Q: What does revPBE give for ScTaNb2Mn2 (Imm2)?
A: The N(E) within ~0.2 eV of EF is 0.738 states/eV per atom.

Task: estimate the PBE+D3 result for zinc dichloride (R-3m, #166).
Answer: calculated direct band gap 4.300 eV

Task: estimate the PBEsol result for HfZr2TiO8 (P-42m) (-0.75% uniaxial strain along [001]).
Answer: mean transverse strain ε_trans 0.219 %

Task: estimate the r2SCAN result for a two-dimensional structure of Hf2ZrS4Se2.
Answer: a-axis lattice constant 3.702 Å, lattice constant b 19.20 Å, mean nearest-neighbour distance 2.570 Å, separation of the outermost nuclei along the surface normal 3.160 Å, distance from sulfur to the closest atom in its first coordination shell 2.536 Å and largest S–ligand distance in the first coordination shell 2.570 Å